First-principles data

amorphous ZrO2 on amorphous Al2O3, interstitial H (charge +1; 1.8 Å into the amorphous Al2O3 from the interface; nearest its centre are H at 0.0 Å, O at 1.0 Å and O at 1.6 Å) in a stack; PBEsol on HSE06 geometries (remark: atoms' shifts narrowly missed their lab check; one small model of the interface); defect-induced Zr 3d BE shift in the initial-state approximation (one atom, 2.8 Å from the defect center): 0.12 eV; defect-induced Al 2p BE shift in the initial-state approximation (one atom, 2.8 Å from the defect center): 0.19 eV; initial-state O 1s core-electron binding energy shift (ΔCEBE) induced by the defect on one atom lying 2.9 Å from its centre, the lower in value of 2 classes at that radius: 0.17 eV; initial-state O 1s core-level shift (CLS) in binding energy due to the defect for a single atom at 2.9 Å from its centre (higher in value of 2 inequivalent sites there): 0.33 eV; defect-induced O 1s BE shift in the initial-state approximation (one atom, 3.0 Å from the defect center): 0.33 eV; mean initial-state O 1s core-electron binding energy shift (ΔCEBE) induced by the defect on 2 atoms lying 3.2 Å from its centre: 0.17 eV